Simulation summary

Compound  Symmetry  Case  Method  Result
lammerite (Cu3(AsO4)2)  P21/c  (010) surface, ending in 2 O over Cu  DFT (r2SCAN)  surface energy 0.55 J/m2
MgSiP1.767As0.233  I-42d, tetragonal  random alloy  DFT (r2SCAN)  atomic volume 21.1 Å3/atom